First-principles data

| Crystal | Symmetry | System | Functional | Remark | Result |
|---|---|---|---|---|---|
| bare Ni(111) | - | ordered monolayer of the amine C8H19N (R-NH2 → RNH2*, R = octyl) | optB88-vdW on rev-vdW-DF2 geometries | not checked against measurements; a small difference, which magnifies errors | differential reaction energy per molecule from 3.85 to 4.81 molecules/nm² (negative = favorable) -1.6 eV |
| orthorhombic antipolar HfO2 (space group No. 61, Pbca) containing strontium on 3.12% and tungsten on 3.12% of its cation sites | - | stress-free, one quasi-random Hf30SrWO64 cell | LDA | not checked against measurements | total energy relative to the ferroelectric orthorhombic phase (Pca21) -21.0 meV per formula unit |
| P-4m2 Si3Ge with 3.8×10²⁰ As atoms/cm³ occupying 1.04% of the Si positions | - | ordered alloy, periodic array of neutral dopants, site beside 2 Si and 2 Ge, at the undoped r2SCAN lattice, site symmetry mm2, no spin-orbit coupling | TASK on r2SCAN geometries | not checked against measurements; another form is close in energy, and other methods may prefer it | conduction valley energy at k = 0.33·Z (from Γ) relative to the CBM in the undoped host 0.254 eV; doped-minus-undoped energy of the conduction valley at 0.33 of the way from Γ to Z relative to the conduction band edge -0.004 eV |
| GaN(10-10) with 1.0 × 10¹⁴ NH2 cm⁻² replaced by F, starting from one NH2 per top Ga and one H per top N | - | 0.99 nm² cell | RPBE//r2SCAN+rVV10 | - | vacuum level offset between the modified and unmodified surfaces (modified minus unmodified), referenced to the bulk-like region of the slab 0.29 eV |
| α-cristobalite SiO2(101) with 4.9 single silanols per nm² | - | O atom (in C4H10GaO3; bonded to 2 O) of the adsorbed product of the step O-GaEt2* + O3 → O-GaEt(CH2CH2-OOOH)* (earlier: GaEt3 binds at O-H and loses Et as C2H6), coverage 0.61 per nm² | r2SCAN on r2SCAN+rVV10 geometries | the product may have lower forms; less sure, as electrons probably drifted into a level that the hole pulls down | Bader charge of O with the core hole (hole charge included) -0.03 e; change in adsorbate Bader electron population from the ground state to the core-hole state (overestimates electron transfer) 0.08 |
| surface step acac* + HI* → Hacac* + I* on Cu(111) | - | Hacac: acetylacetone (enol), acac: acetylacetonate | harmonic transition-state theory on optB88-vdW//rev-vdW-DF2 | the same calculation in rev-vdW-DF2 missed its lab check on barriers; no saddle, as the path falls straight to the products | log10(kf/s⁻¹) at 200 °C, per site at unit coverages 12.3; log10(kf/s⁻¹) at 300 °C, per site at unit coverages 12.1; log10(kf/s⁻¹) at 400 °C, per site at unit coverages 11.9; log10 of the reverse rate constant in s⁻¹ at 300 °C, per site at unit coverages -0.7 |
| oxidative addition [Rh(Me-amd)(CO)] + SiH2Cl2 → [RhH(Me-amd)(SiHCl2)(CO)] in the gas phase | - | Me-amd: N,N'-dimethylacetamidinate | r2SCAN-D4//ωB97X-D3(BJ) | the same calculation in ωB97M-V missed its lab check on transition metals' reaction enthalpies | ΔH of reaction at 298 K -202.9 kJ/mol |
| cluster of 6 Fe atoms on the bare RuAl(110) surface | - | unreacted with the surface | RPBE | the same calculation in r2SCAN+rVV10 missed its lab check; its magnetic state differs between methods | E(heaped or upright) − E(flat-lying) 0.65 eV |
| AlFI2 adsorbate on Ni2Al3(10-11), Al-terminated | - | - | detailed balance with unit sticking on RPBE//rev-vdW-DF2 | the same calculation in rev-vdW-DF2 missed its lab check on binding energies | log10(kd/s⁻¹) for desorption at 200 °C -2.9; log10(kd/s⁻¹) for desorption at 300 °C 0.5; log10(kd/s⁻¹) for desorption at 400 °C 2.9 |
| hydroxylated rutile SnO2(110), with 4.7 terminal OH and 4.7 bridging OH per nm² | - | reaction O-H* + Sn(iPr)(NMe2)3 → O-Sn(iPr)(NMe2)2* + HNMe2 (first ligand exchange), 1.29 nm² cell | r2SCAN+rVV10 | other bonds change too; sensitive to the slab's thickness | Sn-O internuclear distance across the new bond in the optimized product structure 2.04 Å |
| monoclinic hafnia | P21/c | C_{O}-S_{O} pair, charge -1, spin 1/2, on the O site with 4 Hf at a mean 2.20 Å and the O site with 3 Hf at a mean 2.08 Å, about C1 symmetry, nucleus: S with 4 Hf at 2.37 to 3.02 Å, 1 C at 2.39 Å and 1 O at 2.70 Å, part of the defect, 2.39 Å from the atom with the most spin | PBEsol on HSE06 geometries | this charge is never the stable one; the isotropic part lacks core polarization | ³³S Fermi contact hyperfine coupling 51.3 MHz; anisotropic ³³S hyperfine parameter b (A∥ = a + 2b) 21.4 MHz |
| a-InGaO (In:Ga = 1:5) | - | O atom (neighbours Ga at 1.85 Å (which has 4 O), Ga at 1.92 Å (5 O), Ga at 1.94 Å (4 O)), defect-free, quenched sample 2, 1 eV broadening, energy scale calibrated to ZnO's measured peak | r2SCAN with half a core hole | not checked against measurements; a learned potential made the glass | peak absorption cross section at the oxygen K edge (1st peak out of 2) 1.31 Mb; peak absorption cross section at the oxygen K edge (2nd peak out of 2) 0.65 Mb |
| CO adsorbed on hydroxylated α-Al2O3(1-102), with 4.1 terminal OH and 4.1 bridging OH per nm² | - | coverage 0.82 per nm², intact | ωB97M-V//r2SCAN+rVV10 | not checked against measurements | E_ads (negative for stable adsorption) -0.72 eV |
| C (carbon) | Fd-3m | Ge_{C}-O_{C} pair, charge 0, Cs symmetry | PBEsol at r2SCAN's lattice | - | average distance between the defect O atom and 2 neighboring C atoms 1.408 Å |
| CH3CH(CH3)NH2 adsorbed on Al/Cu-terminated θ-CuAl2 (101) slab | - | - | r2SCAN+rVV10//rev-vdW-DF2 | the same calculation in rev-vdW-DF2 missed its lab check on binding energies | Gibbs adsorption energy within the harmonic approximation at 200 °C and 10 Pa -0.06 eV; Gibbs adsorption energy within the harmonic approximation at 300 °C and 10 Pa 0.19 eV; Gibbs adsorption energy within the harmonic approximation at 400 °C and 10 Pa 0.44 eV |
| Nb at the Σ3 symmetric tilt boundary with (112) boundary plane and [1-10] tilt axis in fcc Rh | - | one solute atom per 0.71 nm² | PBEsol | only its sign in r2SCAN was checked against measurements | change in ideal work of separation per segregant atom, Rice-Wang thermodynamic model, segregant at its most favourable site on either fracture surface (negative if embrittling) -0.29 eV |
| TiSi2 (titanium disilicide) | Fddd | migration of the iodine interstitial, at rest I takes a site of Si and pushes that atom out, with a the shortest axis and c the longest, in the slowest direction, along [010] | r2SCAN + harmonic transition-state theory | not checked against measurements; the small cell strains the interstitial, raising its energy; the small cell strains the saddle, raising its energy; one saddle of the network is mostly a move of host atoms, with an assumed prefactor; one hop wasn't confirmed by a DFT saddle, so a barrier may be higher; most of the impurity would be trapped at vacancies, so a measured diffusivity would be lower | common logarithm of the diffusion constant in m² s⁻¹ at 100 °C -49.2; common logarithm of the diffusion constant in m² s⁻¹ at 400 °C -30.5; common logarithm of the diffusion constant in m² s⁻¹ at 800 °C -21.8; diffusion activation energy Q (from the slope of the Arrhenius plot at 400 °C) 3.11 eV; common logarithm of the diffusion frequency factor D₀ in m²/s at 400 °C -7.2 |
| Ti–O cleavage reaction Ti(OH)3–OSi(OH)3 + HF + H3O⁺ in water (titanium silicate cluster model) | - | 3 further explicit waters, etchant at 1 mol/L, its parts already together, a path on which the metal first binds the new group | LC-ωPBE-D3(BJ)/SMD//B3LYP-D4 | this method missed its lab check; the metal has fewer neighbors than in many solids, so may react far more easily than its film; the metal may hold too few waters; ωB97M-V's barriers on metals are below measured ones; forms with a further bridge, which can be much lower, were left out | Gibbs free energy of activation ΔG‡ at 25 °C for the greatest climb from the reactants or any previously reached minimum 30.5 kJ/mol; log10(k_Eyring/s⁻¹) per bond at 25 °C with 1 mol/L pre-associated etchant 7.4 |
| H elimination from adsorbed SiH4 to adsorbed SiH3 on Si-terminated PtSi(011) (lattice axes b < a < c) carrying 17.7 Pt/nm² | - | 1.58 nm² cell | rev-vdW-DF2 | not checked against measurements; an adsorbed state may be short-lived; it may split as it lands; a bond is so stretched that an adsorbate may be little more than its pieces | ΔE of reaction with adsorbates at infinite separation -1.86 eV |
| Pd (palladium) | Fm-3m | point defect He_{i}, most stable site, He next to 6 Pd | r2SCAN | run without spin, though r2SCAN would give the crystal moments; rough, from a coarse k-mesh | Ω_rel 8.6 Å3 |
| unpassivated clean GaSb(110) surface | - | reaction NH3(g) → NH2* + H* (dissociative adsorption; NH2 goes to the Ga atom and H to the Sb atom) at two bonded surface atoms (bare Ga and bare Sb), 1.58 nm² cell | transition-state theory on HSE06-D3(BJ)//r2SCAN+rVV10 | r2SCAN+rVV10 missed its lab check on barriers | log10(rate/s⁻¹) per free site from the gas at 1 Torr, 400 °C -3.7; log10(rate/s⁻¹) per free site from the gas at 1 Torr, 550 °C -2.4; log10(rate/s⁻¹) per free site from the gas at 1 Torr, 700 °C -1.5; base-10 logarithm of the rate constant (s⁻¹) at 400 °C, with the adsorbed state as the initial state -1.7; base-10 logarithm of the rate constant (s⁻¹) at 550 °C, with the adsorbed state as the initial state 1.1; base-10 logarithm of the rate constant (s⁻¹) at 700 °C, with the adsorbed state as the initial state 3.1 |
| ZrN (zirconium mononitride) | Fm-3m | osmium diffusion by exchange with a vacancy, on Zr's site, paired with a vacancy of Zr | PBEsol on r2SCAN geometries | the same calculation in r2SCAN missed its lab check; a structure wasn't relaxed in its final electronic state | activation energy of diffusion at a fixed vacancy concentration 2.86 eV |
| YAG (yttrium aluminum garnet) | - | point defect As_{Y} | DD-RSH-CAM | the host's gap may be too wide | E(0/2-) - E_VBM 6.14 eV; E_CBM - E(0/2-) 1.94 eV |
| wurtzite Al0.67Sc0.33N(0001) film sandwiched between Ir-terminated IrAl(001) electrodes under short-circuit conditions | - | 8 cation planes thick, ordered alloy with zigzag chains of the rarer cation, CsCl-type IrAl strained to fit the film, abrupt single-domain model, polarized from bottom to top, with one N moved from the film's outermost layer into the electrode at the top interface, one per 83 Å², neutral cell, planes counted from the interface that the polarization points away from | r2SCAN+rVV10 | not checked against measurements; the electrode is strained by up to 5.7% | Fermi-level density of states of cation layer 1 0.023 per eV per cation; Fermi-level density of states of cation layer 2 0.0025 per eV per cation; Fermi-level density of states of cation layer 3 0.00030 per eV per cation; Fermi-level density of states of cation layer 4 7.1e-05 per eV per cation; Fermi-level density of states of cation layer 5 0.00016 per eV per cation; Fermi-level density of states of cation layer 6 0.0014 per eV per cation |